Calculated properties

With r2SCAN meta-GGA, we obtain for NbBe4C3 (R-3m) (remark: metallic, and in good metals electrons carry most of the heat) a mean sound velocity (Debye average) of 7.98 km s⁻¹, a maximum sound velocity over all directions of 11.36 km s⁻¹, a min. single-crystal sound speed (all directions) of 6.91 km s⁻¹, a polycrystalline acoustic impedance of 48.4 MRayl and a Cahill–Watson–Pohl κ_L,min at T = 300 K of 1.88 W/(m·K).

With r2SCAN meta-GGA, we obtain for orthorhombic RbCuSb2Te4 (Cmcm) a mean sound velocity (Debye average) of 1.65 km s⁻¹, a maximum sound velocity over all directions of 3.59 km s⁻¹, a min. single-crystal sound speed (all directions) of 0.92 km s⁻¹, a polycrystalline acoustic impedance of 16.6 MRayl and a Cahill–Watson–Pohl κ_L,min at T = 300 K of 0.32 W/(m·K).

Calculations on Cs2HgPb (Cmcm) with r2SCAN+rVV10 yield a mean sound velocity (Debye average) of 0.89 km s⁻¹, a maximum sound velocity over all directions of 2.03 km s⁻¹, a min. single-crystal sound speed (all directions) of 0.41 km s⁻¹, a polycrystalline acoustic impedance of 10.4 MRayl and a Cahill–Watson–Pohl κ_L,min at T = 300 K of 0.15 W/(m·K).

Calculations on cubic Cs2PbSnI6 (Fm-3m) with r2SCAN+rVV10 yield a mean sound velocity (Debye average) of 1.48 km s⁻¹, a maximum sound velocity over all directions of 3.14 km s⁻¹, a min. single-crystal sound speed (all directions) of 1.03 km s⁻¹, a polycrystalline acoustic impedance of 12.0 MRayl and a Cahill–Watson–Pohl κ_L,min at T = 300 K of 0.22 W/(m·K).

With r2SCAN meta-GGA, we obtain for Zn2TcO4 (Imm2) a mean sound velocity (Debye average) of 3.43 km s⁻¹, a maximum sound velocity over all directions of 6.59 km s⁻¹, a min. single-crystal sound speed (all directions) of 2.35 km s⁻¹, a polycrystalline acoustic impedance of 39.7 MRayl and a Cahill–Watson–Pohl κ_L,min at T = 300 K of 1.17 W/(m·K).

Calculations on Na2CoO3 (Cmcm) with r2SCAN meta-GGA yield a mean sound velocity (Debye average) of 3.25 km s⁻¹, a maximum sound velocity over all directions of 6.42 km s⁻¹, a min. single-crystal sound speed (all directions) of 2.47 km s⁻¹, a polycrystalline acoustic impedance of 15.1 MRayl and a Cahill–Watson–Pohl κ_L,min at T = 300 K of 0.90 W/(m·K).

Calculations on monoclinic Rb5Au3S4 (C2) with DFT (PBEsol) yield a mean sound velocity (Debye average) of 1.17 km s⁻¹, a maximum sound velocity over all directions of 2.79 km s⁻¹, a min. single-crystal sound speed (all directions) of 0.78 km s⁻¹, a polycrystalline acoustic impedance of 9.8 MRayl and a Cahill–Watson–Pohl κ_L,min at T = 300 K of 0.22 W/(m·K).

With r2SCAN meta-GGA, we obtain for trigonal lanthanum gadolinium oxide (LaGdO3) (P3m1) a mean sound velocity (Debye average) of 2.51 km s⁻¹, a maximum sound velocity over all directions of 6.02 km s⁻¹, a min. single-crystal sound speed (all directions) of 1.42 km s⁻¹, a polycrystalline acoustic impedance of 37.2 MRayl and a Cahill–Watson–Pohl κ_L,min at T = 300 K of 0.80 W/(m·K).

With r2SCAN+rVV10, we obtain for trigonal Ga2SnTeSe2 (P3m1) a mean sound velocity (Debye average) of 1.59 km s⁻¹, a maximum sound velocity over all directions of 3.97 km s⁻¹, a min. single-crystal sound speed (all directions) of 1.03 km s⁻¹, a polycrystalline acoustic impedance of 14.9 MRayl and a Cahill–Watson–Pohl κ_L,min at T = 300 K of 0.35 W/(m·K).

With r2SCAN meta-GGA, we obtain for tetragonal aluminum orthophosphate (AlPO4) (I-4) a mean sound velocity (Debye average) of 3.55 km s⁻¹, a maximum sound velocity over all directions of 5.62 km s⁻¹, a min. single-crystal sound speed (all directions) of 2.89 km s⁻¹, a polycrystalline acoustic impedance of 10.8 MRayl and a Cahill–Watson–Pohl κ_L,min at T = 300 K of 0.93 W/(m·K).

With r2SCAN meta-GGA, we obtain for tetragonal NaCuSe (P4/nmm) a mean sound velocity (Debye average) of 2.41 km s⁻¹, a maximum sound velocity over all directions of 4.40 km s⁻¹, a min. single-crystal sound speed (all directions) of 1.73 km s⁻¹, a polycrystalline acoustic impedance of 19.5 MRayl and a Cahill–Watson–Pohl κ_L,min at T = 300 K of 0.62 W/(m·K).

With r2SCAN+U, we obtain for rhombohedral FeCr(BO3)2 (R-3) a mean sound velocity (Debye average) of 5.69 km s⁻¹, a maximum sound velocity over all directions of 10.32 km s⁻¹, a min. single-crystal sound speed (all directions) of 4.46 km s⁻¹, a polycrystalline acoustic impedance of 38.9 MRayl and a Cahill–Watson–Pohl κ_L,min at T = 300 K of 1.68 W/(m·K).